- MgAl₂SiN₄ [Pmn2₁]: HSE06 hybrid DFT theoretical bandgap energy 5.7 eV